Calculated properties

| formula | case | theory | remark | molecular adsorption energy (negative if bound) [eV] |
|---|---|---|---|---|
| amorphous SiO2 with 4.1×10¹⁴ OH/cm² | tetrakis(dimethylamido)zirconium adsorbed on a full inhibitor layer of acetic acid (bound by AcOH + OH* → C2H3O2* + H2O; 3.4 per nm²), 1.45 nm² cell | HSE06-D3(BJ)//r2SCAN+rVV10 | not checked against measurements; one patch of a glass that a learned potential made; the slab has a lower form | -1.00 |